DFT results

At the DFT-PBEsol level, randomly placed Mg atoms on Rh sites in Rh (Fm-3m) (2.9 per 100 lattice sites) shows a shortest distance from Mg to the nearest Mg of 2.75 Å, a shortest distance from Mg to the nearest Rh of 2.64 Å and a shortest distance from Rh to the nearest Rh of 2.62 Å.